DFT results

Within r2SCAN+rVV10, NdOCl (001) [P4/nmm] on C (100) [Fd-3m] is found to have a work of separation of 0.478 J/m², a shortest distance across of 2.91 Å and an interface dipole of 0.0312 eV.
Pt (110) [Fm-3m] on SnF4 (001) [I4/mmm], lattice match 2 was studied in r2SCAN+rVV10 (remark: this method failed a lab check: work of separation), where its work of separation equals 0.436 J/m².